When CsInO<sub>4</sub>RbTl (space group P2/m) is calculated with GGA-PBEsol, the bulk modulus is 86 GPa.

When Rh2SnPb3 (space group Pn-3m) is calculated with GGA-PBEsol, the bulk modulus is 92 GPa.

When Hf<sub>2</sub>Si<sub>6</sub>Ti (space group C222) is calculated with GGA-PBEsol, the bulk modulus is 149 GPa.

When YTeF (space group Cmcm) is calculated with r²SCAN, the bulk modulus is 50 GPa.